Task: estimate the r²SCAN result for VInF3 (space group No. 148).
Answer: energy of formation -2.55 eV per atom

Q: What does PBE give for Pt2LiK3O6 (space group No. 12)?
A: The energy of formation is -1.13 eV per atom.

Task: estimate the r2SCAN+U result for CrFe2O3F3 (space group No. 2).
Answer: energy of formation -2.23 eV per atom

Task: estimate the r2SCAN+U result for TcV2O7 (space group No. 65).
Answer: energy of formation -2.14 eV per atom

Q: What does r2SCAN+U give for FeKRb2F5 (space group No. 69)?
A: The energy of formation is -2.83 eV per atom.

Q: What does r2SCAN+rVV10 give for KCs3Cl4 (space group No. 123)?
A: The energy of formation is -2.30 eV per atom.

Task: estimate the r²SCAN result for NbHg (space group P4/nmm).
Answer: energy of formation 0.16 eV per atom

Task: estimate the r²SCAN result for RuFeSr2O6 (space group No. 87).
Answer: energy of formation -2.22 eV per atom

Q: What does r2SCAN+U give for NiCs4O5 (space group No. 2)?
A: The energy of formation is -1.18 eV per atom.

Task: estimate the PBE result for Ga2CoLi (space group No. 225).
Answer: energy of formation -0.29 eV per atom

Q: What does r²SCAN give for AuNaS2 (space group No. 127)?
A: The energy of formation is -0.57 eV per atom.

Task: estimate the PBE result for Os2KO6 (space group No. 38).
Answer: energy of formation -1.23 eV per atom

Q: What does r2SCAN+rVV10 give for LiBeN (space group Pnma)?
A: The energy of formation is -0.95 eV per atom.

Task: estimate the r²SCAN result for Au2CsAs (space group No. 62).
Answer: energy of formation -0.46 eV per atom

Q: What does r²SCAN give for θ-Ga2Cu?
A: The energy of formation is -0.08 eV per atom.

Task: estimate the r²SCAN result for Ni7Re6B6 (space group No. 166).
Answer: energy of formation 0.01 eV per atom

Q: What does r²SCAN give for RhGe5P3 (space group No. 1)?
A: The energy of formation is -0.22 eV per atom.

Task: estimate the r2SCAN+U result for Fe4Ac3LaO12 (space group No. 137).
Answer: energy of formation -2.85 eV per atom

Q: What does r²SCAN give for K3TaS4 (space group I-43m)?
A: The energy of formation is -1.46 eV per atom.

Task: estimate the r²SCAN result for V2BaH6 (space group No. 191).
Answer: energy of formation -0.35 eV per atom

Q: What does PBE give for vacancy-ordered double perovskite PdCs2I6?
A: The energy of formation is -0.81 eV per atom.

Task: estimate the PBE result for RbPt2O3 (space group R-3m).
Answer: energy of formation -0.73 eV per atom

Task: estimate the r²SCAN result for Ni5Sr (space group No. 147).
Answer: energy of formation 0.04 eV per atom

Q: What does r2SCAN+U give for Rb2NiPdF6 (space group R-3m)?
A: The energy of formation is -2.36 eV per atom.